Compound, System, Method, Remark, "Interfacial Ti–Co contact density (Ti in the film, Co in the electrode) [per nm²]", Smallest interatomic separation between film-side Ti and electrode-side Co [Å], "Average Ti–Co contact length (Ti in the film, Co in the electrode) [Å]", "Interfacial Zr–Al contact density (Zr in the film, Al in the electrode) [per nm²]", Smallest interatomic separation between film-side Zr and electrode-side Al [Å], "Average Zr–Al contact length (Zr in the film, Al in the electrode) [Å]"
a shorted capacitor of tetragonal (P4mm) PbZr0.5Ti0.5O3 (001) between Co-ended CoAl(001) electrodes, "17 cation planes thick, ending in (Zr,Ti)O2, ordered alloy, CsCl-type CoAl strained to fit the film, abrupt single-domain model, at the interface that the polarization points away from", r2SCAN+rVV10, not checked against measurements, 12.6, 2.97, 2.97, 3.1, 3.42, 3.42